1. hexamethyldisiloxane adsorbed on α-cristobalite SiO2(101) with 4.9 single silanols per nm², 0.61 intact molecules per nm²: r2SCAN+rVV10 adsorbate net charge from Bader analysis 0.05 e, adsorption-induced vacuum level shift -0.35 eV
2. CCH2CH2CCCH2CHC_ads on ruthenium (0001): rev-vdW-DF2 q_ads (Bader) -1.26 e, adsorption-induced work function change at a coverage of one adsorbate per 1.02 nm² -0.92 eV, highest-frequency harmonic mode of the adsorbate 3030 cm^-1